RPBE//rev-vdW-DF2 predicts that the reaction Ru(CH3NC(CH3)NCH2)(Me-amd)(CO)2* → Ru(Me-amd)(CO)2* + CH3NC(CH3)NCH2* on Al/Ru-terminated RuAl(110) (Me-amd: N,N'-dimethylacetamidinate) (remark: this method puts whole depositions too far uphill) has a reaction energy relative to isolated adsorbed species, without coadsorbate interactions of -0.58 eV. rev-vdW-DF2 predicts that the reaction Al(CH3)(Cp)* → Al(CH3)* + (Cp)* on Al/Cu-terminated θ-CuAl2(101) (remark: this method puts whole depositions too far uphill) has a reaction energy relative to isolated adsorbed species, without coadsorbate interactions of -0.06 eV. r2SCAN+rVV10//rev-vdW-DF2 predicts that the surface step H$_2$O* + O* → 2 OH* on the Rh(211) surface at a preadsorbed O coverage of 7.5 nm⁻² (in-plane cell area 1.07 nm²) (remark: not checked against measurements; the slab's lower magnetic state isn't used) has a reaction energy relative to isolated adsorbed species, without coadsorbate interactions of -0.85 eV. optB88-vdW//rev-vdW-DF2 gives cyclo[C(CHCH$_2$)CHCHCHCH]* → cyclo[C(CHCH$_2$)CCHCHCH]* + H* on the Al-terminated (100) surface of NiAl (remark: not checked against measurements) a reaction energy relative to isolated adsorbed species, without coadsorbate interactions of 0.21 eV.